Ca1 Pd3 Si2 [P6/mmm, #191] by rMS-RPBEl -> DOS within ~0.2 eV of E_F 0.472 states/eV per atom
Ag4 Ge1 [P4/nbm, #125] by PBEsol+SOC (remark: doubtful) -> DOS within ~0.2 eV of E_F 0.310 states/eV per atom
Co1 Y1 [Cmcm, #63] by WC -> DOS within ~0.2 eV of E_F 0.954 states/eV per atom, mean magnitude of the group velocity on the Fermi surface 1.738 10⁵ m/s
Ag2 Au1 Sb4 [C2/m, #12], biaxially strained by -0.5% in the (001) plane by HSE06 hybrid DFT -> DOS within ~0.2 eV of E_F 0.440 states/eV per atom
Nb2 Os1 [P-3m1, #164], lattice fixed to that of V2Os by OFR2 -> DOS within ~0.2 eV of E_F 0.506 states/eV per atom, mean magnitude of the group velocity on the Fermi surface 7.705 10⁵ m/s
Co3 Fe3 Mn1 Pt1 [P4mm, #99] by r2SCAN meta-GGA (remark: not the ground state) -> DOS within ~0.2 eV of E_F 0.808 states/eV per atom, spin polarization near E_F -61.25 %, maximum spin magnetic moment on a single atom 3.611 μ_B
Mo1 N4 Ru1 Ti2 [P-6m2, #187] by WC -> DOS within ~0.2 eV of E_F 0.541 states/eV per atom
Ag1 Ni1 Ti4 [P4/mmm, #123], biaxially strained by -1% in the (110) plane by rev-vdW-DF2 -> DOS within ~0.2 eV of E_F 0.692 states/eV per atom
Pd2 Si4 Ti1 Zr1 [Pm, #6] by WC -> DOS within ~0.2 eV of E_F 0.413 states/eV per atom
Ir1 Pt1 [Pm-3m, #221] by DFT (PBEsol) -> DOS within ~0.2 eV of E_F 1.529 states/eV per atom, mean magnitude of the group velocity on the Fermi surface 3.568 10⁵ m/s, energy relative to the I41/amd phase 353.2 meV atom⁻¹
Se4 Zr5 [I4/m, #87], [110] axis strained uniaxially by +2% by r2SCAN meta-GGA -> DOS within ~0.2 eV of E_F 0.611 states/eV per atom, energy difference ΔE with respect to the unstrained lattice 2.062 meV atom⁻¹, uniaxial stress (+ tensile, − compressive) 1.454 GPa
Hf1 Pd7 [Fm-3m, #225], 6 GPa by HSEsol -> DOS within ~0.2 eV of E_F 0.367 states/eV per atom
Ba2 Fe1 O6 Ta1 [P4/mmm, #123], biaxially strained by +1.6% in the (001) plane by DFT (PBEsol) (remark: not the ground state) -> DOS within ~0.2 eV of E_F 0.259 states/eV per atom, spin polarization near E_F -46.60 %, maximum spin magnetic moment on a single atom 3.387 μ_B, energy difference ΔE with respect to the unstrained lattice 6.441 meV atom⁻¹, mean in-plane normal stress in the tension-positive convention 4.937 GPa
PbCoS2 [P4/nmm] by r2SCAN meta-GGA -> DOS within ~0.2 eV of E_F 0.379 states/eV per atom, spin polarization near E_F -35.48 %, maximum spin magnetic moment on a single atom 1.540 μ_B
La1 Pt2 Zn2 [P4/mmm, #123] by optPBE-vdW -> DOS within ~0.2 eV of E_F 0.502 states/eV per atom
As1 W1 [Pnma, #62] by DFT (PBEsol) -> DOS within ~0.2 eV of E_F 0.442 states/eV per atom
Hf1 Mg1 Pd2 [Cmmm, #65] by TM -> DOS within ~0.2 eV of E_F 0.538 states/eV per atom
Ag3 Cu4 Pt1 [Pmm2, #25], biaxially strained by +1.5% in the (010) plane by AM05 -> DOS within ~0.2 eV of E_F 0.244 states/eV per atom
Ga2 Pt1 Si1 Sr1 [I4mm, #107] by SCAN -> DOS within ~0.2 eV of E_F 0.372 states/eV per atom
Co3 Fe5 Ni1 Pt1 [P4mm, #99] by DFT (PBEsol) -> DOS within ~0.2 eV of E_F 0.870 states/eV per atom, spin polarization near E_F -61.39 %, maximum spin magnetic moment on a single atom 2.730 μ_B
HfTiGe [P4/nmm] by HSE06 hybrid DFT -> DOS within ~0.2 eV of E_F 0.534 states/eV per atom
Co3NiAl4 [P3m1] by v2-sregTM -> DOS within ~0.2 eV of E_F 0.678 states/eV per atom, spin polarization near E_F -27.65 %, maximum spin magnetic moment on a single atom 1.603 μ_B
Mo2Ir [Cmcm] by r2SCAN meta-GGA -> DOS within ~0.2 eV of E_F 0.826 states/eV per atom
Ta3W [Immm] by HSE12s+SOC -> DOS within ~0.2 eV of E_F 0.783 states/eV per atom, mean magnitude of the group velocity on the Fermi surface 5.262 10⁵ m/s
Ca1 Co1 Ge2 Ni1 [I-4m2, #119] by DFT-LDA -> DOS within ~0.2 eV of E_F 0.786 states/eV per atom, maximum spin magnetic moment on a single atom 0.000 μ_B
PtCo2CuRuAl5 [Cm], +3% uniaxial strain along [010], other dimensions held by EV93 -> DOS within ~0.2 eV of E_F 0.638 states/eV per atom
NaInBi [P1] by DFT-LDA -> DOS within ~0.2 eV of E_F 0.117 states/eV per atom
N3 Ti4 [I4/mmm, #139] by r2SCAN meta-GGA -> DOS within ~0.2 eV of E_F 0.530 states/eV per atom
Al4 Ce1 Ga2 Ir1 [P4/mmm, #123], shear strain of +4.5% between the [110] and [001] directions by r2SCAN+SOC -> DOS within ~0.2 eV of E_F 0.841 states/eV per atom
SrSc2InGe [I4mm] by DFT (PBEsol) -> DOS within ~0.2 eV of E_F 1.116 states/eV per atom
Au1 Eu1 P1 [I-4m2, #119] by r2SCAN meta-GGA -> DOS within ~0.2 eV of E_F 1.117 states/eV per atom, spin polarization near E_F 90.73 %, Voigt–Reuss–Hill shear modulus 35.28 GPa, VRH-averaged elastic modulus E 92.12 GPa, elastic stiffness coefficient c11 129.9 GPa, elastic stiffness coefficient c12 39.92 GPa
Ru2 Y3 Zn4 [C2/m, #12], biaxially strained by +2% in the (001) plane by r2SCAN+D3(BJ)+SOC -> DOS within ~0.2 eV of E_F 0.612 states/eV per atom